Calculated properties

rev-vdW-DF2 gives the reaction Al(CH3CH(CH2)CH3)3I* → Al(CH3CH(CH2)CH3)2I* + CH3CH(CH2)CH3* on Al-terminated D023-ZrAl3(110) (remark: an earlier saddle may be higher; the saddle is mainly another motion than the bond's breaking) a breaking Al-C bond distance at the TS of 3.61 Å, an imaginary frequency of the transition state (magnitude, rigid slab) of 28 cm⁻¹, a q$_{Bader}$(ads) at the TS of -0.94 e and an E$_{ZPE}$(TS) − E$_{ZPE}$(IS) of 0.00 eV.